Li3Ag4Au4 (Cm) | OFR2 (remark: doubtful: it includes the strain energy of another functional's geometry) | alloy formation enthalpy from the C2/m parent compounds Li3Au8 and Li3Ag8: -38.41 meV per atom